DFT results

Compound	System	Method	Remark	Result
dimer-reconstructed Si(100)-(2×1) surface with each dimer atom capped by one F	etch step (*Si)SiF3 + Br(g) → *Si• + SiBrF3(g) (Br• breaking the last Si-Si back bond; once the site has reacted with 2 F2), A = 1.18 nm² per surface cell	HSE06-D3(BJ)//r2SCAN+rVV10 with a ωB97M-V cluster correction	not checked against measurements; without the halogen atom's spin-orbit coupling	adsorption energy of the reactant in the initial state, negative when bound -0.16 eV; overall reaction energy, separated reactants to separated products -1.61 eV
amorphous In-Ga-Zn oxide (In:Ga:Zn = 1:2:1)	In atom (bonded to 6 O at 2.18 to 2.39 Å), defect-free, quenched sample 8	LAK on r2SCAN geometries	such values missed their lab check, which had only other elements; a learned potential made the glass; the sign means little, as η is near 1	¹¹⁵In C_Q -137 MHz
hydroxylated m-HfO2(-111) (2.3 terminal OH and 2.3 μ-OH per nm²)	band of the antisymmetric Hf-O stretch of O bonded to C and two Hf (mixed with the symmetric Hf-O stretch of OH bonded to two Hf; one mode per cell) at the reacting site after the step O-H* + Hf(OMe)4 → O-Hf(OMe)3* + MeOH, A_cell = 1.3 nm²	PBEsol	such values missed their lab check in r2SCAN+rVV10; the product may have lower forms; less sure, as it couples to atoms that were held	harmonic vibrational wavenumber ν̃ 473 cm-1
HCOOH* → CHOH* + O* on Ru(0001) with 1.3 chd per nm²	1.59 nm² cell, chd: 1,3-cyclohexadiene	optB88-vdW//rev-vdW-DF2	the same calculation in rev-vdW-DF2 missed its lab check on clean surfaces' barriers; the search may have missed a lower arrangement of the layer; the clean surface's cell may differ in width	change in transition-state energy from the clean surface, with both energies relative to the gas 0.06 eV
TiCl4(ads) on TiSi2(111) (C54 phase, Si-terminated, precovered with N(CH3)2 at 3.7 × 10¹⁴ cm⁻²)	lateral cell area: 1.36 nm²	rev-vdW-DF2	-	q_ads (Bader) -0.39 e; change in work function due to adsorption 1.24 eV; highest-frequency harmonic mode of the adsorbate 466 cm-1
amorphous In-Ga-Zn oxide (In:Ga:Zn = 2:1:1)	O atom (bonded to 1 In, 1 Ga and 1 Zn; 3.88 Å from the defect) at interstitial H (charge +1; as a hydroxyl; nearest metals Ga at 2.4 Å, Ga at 2.6 Å, Ga at 2.8 Å, In at 3.1 Å and Zn at 3.1 Å)	r2SCAN	not checked against measurements; a learned potential made the glass; without the cell's charged background, about 0.2 eV higher per unit of positive charge; with the core hole its sign may differ	O 1s XPS binding energy shift (initial-state approximation) referenced to the mean of all O sites in the defect-free film 0.34 eV; initial-state O 1s core-level shift (CLS) from the same atom's binding energy in the pristine structure -0.04 eV
interstitial H in the near-interface region of the Si3N4/GaN(1-100) system	amorphous Si3N4 layer, 1.3 Å away from interface 2, bonded to 1 nitrogen when the charge is +1 and to 1 silicon when it is -1	HISS	one site in one model; the H stays a proton, with its electrons on the stack's own atoms; its depth differs with its charge; the same calculation in HSE06 missed its lab check	U_eff (q = 0) -2.88 eV
bare anatase TiO2(101)	N atom (bonded to 2 C and Si) of intact adsorbed SiH3(NiPr2), coverage 0.86 per nm²	r2SCAN on r2SCAN+rVV10 geometries	-	ground-state Bader charge of N -1.57 e; N Bader charge (core-hole state, incl. hole charge) -1.34 e; Bader electrons gained by the adsorbate upon core-hole creation (overestimates the charge transfer) 0.09
amorphous ternary oxide containing indium and gallium in a mole ratio of 1 to 2	Ga atom (bonded to 4 O; to 5 O without the defect; 2.32 Å from the defect) at an O vacancy (charge +2; the missing O was bonded to 2 In and 2 Ga; nearest metals Ga at 2.3 Å, In at 2.4 Å, Ga at 2.4 Å, In at 2.4 Å and Ga at 3.3 Å)	LAK on r2SCAN geometries	such values missed their lab check; a learned potential made the glass	⁷¹Ga quadrupole coupling C_Q (eQV_zz/h) -11.7 MHz
transfer of one hydrogen atom from SiH4* to the surface, leaving SiH3*, on Co/Si-terminated CoSi(100) with Si preadsorbed at an areal density of 13.7 nm⁻²	lateral cell area: 1.17 nm²	r2SCAN+rVV10//rev-vdW-DF2	the same calculation in rev-vdW-DF2 missed its lab check on clean surfaces' barriers; the slab's lower magnetic state isn't used	activation barrier relative to the adsorbed reactant 0.64 eV; reverse activation barrier from the separately adsorbed products 1.72 eV; energy of the activated complex relative to the reactant in the gas phase 0.38 eV
bilayer of BiTeCl (Te-Bi-Cl from the bottom) on BiTeCl (Cl-Bi-Te from the bottom) in AcB AcB stacking	bottom-up stacking notation, uppercase anions	LDA	not checked against measurements	vacuum-aligned VBM (upper-side vacuum) -6.290 eV; conduction band edge with respect to the vacuum level above the slab -5.207 eV
cubic scandium oxide	Zr_Sc-Al_Sc, C1-symmetric defect with net charge 0	PBEsol at r2SCAN's lattice	-	mean Al–O distance (defect Al to 5 O neighbours) 1.964 Å